Simulation summary

Formula	Space group	Method	Result
Ba1 Bi6 O20 P4	No. 2	r2SCAN with spin–orbit coupling	spin splitting of the valence band 0.00 meV; valence-band spin-splitting strength αv 0.00 eV Å; conduction-electron spin splitting 0.00 meV; spin-splitting strength α in the conduction band 0.00 eV Å
I2 In1 Tl1	No. 38	r2SCAN with spin–orbit coupling	spin splitting of the valence band 180 meV; conduction-electron spin splitting 300 meV
F7 Hf1 La1	No. 4	r2SCAN with spin–orbit coupling	spin splitting of the valence band 2 meV; conduction-electron spin splitting 28 meV; spin-splitting strength α in the conduction band 0.08 eV Å
Au1 K2 Rb3 Sb2	No. 166	r2SCAN with spin–orbit coupling	spin splitting of the valence band 0.00 meV; valence-band spin-splitting strength αv 0.00 eV Å; conduction-electron spin splitting 0.00 meV; spin-splitting strength α in the conduction band 0.00 eV Å
Cs8 Hf1 Mo6 O24	No. 12	r2SCAN with spin–orbit coupling	spin splitting of the valence band 0.00 meV; valence-band spin-splitting strength αv 0.00 eV Å; conduction-electron spin splitting 0.00 meV; spin-splitting strength α in the conduction band 0.00 eV Å
C14H11FN2O3	No. 9	r2SCAN with spin–orbit coupling	spin splitting of the valence band 0.00 meV; conduction-electron spin splitting 0.00 meV
C30H36N2O2	No. 2	r2SCAN with spin–orbit coupling	spin splitting of the valence band 0.00 meV; valence-band spin-splitting strength αv 0.00 eV Å; conduction-electron spin splitting 0.00 meV; spin-splitting strength α in the conduction band 0.00 eV Å
Ti3O3N2	Cmc21	r2SCAN with spin–orbit coupling	spin splitting of the valence band 0.00 meV; conduction-electron spin splitting 2 meV
As1 Ca1 O6 V1	No. 163	r2SCAN with spin–orbit coupling	spin splitting of the valence band 0.00 meV; valence-band spin-splitting strength αv 0.00 eV Å; conduction-electron spin splitting 0.00 meV; spin-splitting strength α in the conduction band 0.00 eV Å
Tl4PbTe3	I4/mcm	r2SCAN with spin–orbit coupling	spin splitting of the valence band 0.00 meV; valence-band spin-splitting strength αv 0.00 eV Å; conduction-electron spin splitting 0.00 meV; spin-splitting strength α in the conduction band 0.00 eV Å
Cl6 Hg3 Se2 Zr1	No. 14	r2SCAN with spin–orbit coupling	spin splitting of the valence band 0.00 meV; valence-band spin-splitting strength αv 0.00 eV Å; conduction-electron spin splitting 0.00 meV; spin-splitting strength α in the conduction band 0.00 eV Å
Cs2 F4 Pd1	No. 123	r2SCAN with spin–orbit coupling	spin splitting of the valence band 0.00 meV; valence-band spin-splitting strength αv 0.00 eV Å; conduction-electron spin splitting 0.00 meV; spin-splitting strength α in the conduction band 0.00 eV Å
CsLi2SbI6	R-3	r2SCAN with spin–orbit coupling	spin splitting of the valence band 0.00 meV; valence-band spin-splitting strength αv 0.00 eV Å; spin-orbit split-off energy of the conduction band 0.38 eV; conduction-electron spin splitting 0.00 meV; spin-splitting strength α in the conduction band 0.00 eV Å
Al1 Po1	No. 194	r2SCAN with spin–orbit coupling	spin splitting of the valence band 0.00 meV; valence-band spin-splitting strength αv 0.00 eV Å; conduction-electron spin splitting 0.00 meV; spin-splitting strength α in the conduction band 0.00 eV Å
Bi2 Hf3 Ni4 Sb2	No. 121	r2SCAN with spin–orbit coupling	spin splitting of the valence band 33 meV; valence-band spin-splitting strength αv 0.54 eV Å; conduction-electron spin splitting 0.00 meV; spin-splitting strength α in the conduction band 0.22 eV Å
F6 In2 Sn1 Zn1	No. 148	r2SCAN with spin–orbit coupling	spin splitting of the valence band 0.00 meV; valence-band spin-splitting strength αv 0.00 eV Å; conduction-electron spin splitting 0.00 meV; spin-splitting strength α in the conduction band 0.00 eV Å
C6H4B2Cl6N2Se	C2/c	r2SCAN with spin–orbit coupling	spin splitting of the valence band 0.00 meV; valence-band spin-splitting strength αv 0.00 eV Å; conduction-electron spin splitting 0.00 meV; spin-splitting strength α in the conduction band 0.00 eV Å
Ag1 Cl5 Rb6	No. 12	r2SCAN with spin–orbit coupling	spin splitting of the valence band 0.00 meV; valence-band spin-splitting strength αv 0.00 eV Å; conduction-electron spin splitting 0.00 meV; spin-splitting strength α in the conduction band 0.00 eV Å
phenakite-type LiZnAsO4	-	r2SCAN with spin–orbit coupling	spin splitting of the valence band 0.00 meV; conduction-electron spin splitting 0.00 meV
Mg1 Mo2 O7	No. 4	r2SCAN with spin–orbit coupling	spin splitting of the valence band 0.00 meV; conduction-electron spin splitting 16 meV; spin-splitting strength α in the conduction band 0.06 eV Å
Br6 K2 Se1	No. 128	r2SCAN with spin–orbit coupling	spin splitting of the valence band 0.00 meV; valence-band spin-splitting strength αv 0.00 eV Å; conduction-electron spin splitting 0.00 meV; spin-splitting strength α in the conduction band 0.00 eV Å
C11H8O4	P-1	r2SCAN with spin–orbit coupling	spin splitting of the valence band 0.00 meV; valence-band spin-splitting strength αv 0.00 eV Å; conduction-electron spin splitting 0.00 meV; spin-splitting strength α in the conduction band 0.00 eV Å
K3 Rb1 Te2	No. 115	r2SCAN with spin–orbit coupling	spin splitting of the valence band 0.00 meV; conduction-electron spin splitting 0.00 meV
Ce1 Li2 Rb2 Te4	No. 12	r2SCAN with spin–orbit coupling	spin splitting of the valence band 0.00 meV; valence-band spin-splitting strength αv 0.00 eV Å; conduction-electron spin splitting 0.00 meV; spin-splitting strength α in the conduction band 0.00 eV Å
As1 K3	No. 194	r2SCAN with spin–orbit coupling	spin splitting of the valence band 0.00 meV; valence-band spin-splitting strength αv 0.00 eV Å; conduction-electron spin splitting 0.00 meV; spin-splitting strength α in the conduction band 0.00 eV Å
C16H20ClNO2	No. 2	r2SCAN with spin–orbit coupling	spin splitting of the valence band 0.00 meV; valence-band spin-splitting strength αv 0.00 eV Å; conduction-electron spin splitting 0.00 meV; spin-splitting strength α in the conduction band 0.00 eV Å
C8H11BF4N6O2	No. 2	r2SCAN with spin–orbit coupling	spin splitting of the valence band 0.00 meV; valence-band spin-splitting strength αv 0.00 eV Å; conduction-electron spin splitting 0.00 meV; spin-splitting strength α in the conduction band 0.00 eV Å
O6 S2 Sn1	No. 14	r2SCAN with spin–orbit coupling	spin splitting of the valence band 0.00 meV; valence-band spin-splitting strength αv 0.00 eV Å; conduction-electron spin splitting 0.00 meV; spin-splitting strength α in the conduction band 0.00 eV Å
Al1 Ga1 Te2	No. 187	r2SCAN with spin–orbit coupling	spin splitting of the valence band 0.00 meV; conduction-electron spin splitting 23 meV; spin-splitting strength α in the conduction band 0.55 eV Å
C3H5CuN4S	No. 14	r2SCAN with spin–orbit coupling	spin splitting of the valence band 0.00 meV; valence-band spin-splitting strength αv 0.00 eV Å; conduction-electron spin splitting 0.00 meV; spin-splitting strength α in the conduction band 0.00 eV Å
CsK2MgF5	Immm	r2SCAN with spin–orbit coupling	spin splitting of the valence band 0.00 meV; valence-band spin-splitting strength αv 0.00 eV Å; conduction-electron spin splitting 0.00 meV; spin-splitting strength α in the conduction band 0.00 eV Å
NaLi2YSb2	P-3m1	r2SCAN with spin–orbit coupling	spin splitting of the valence band 0.00 meV; valence-band spin-splitting strength αv 0.00 eV Å; conduction-electron spin splitting 0.00 meV; spin-splitting strength α in the conduction band 0.00 eV Å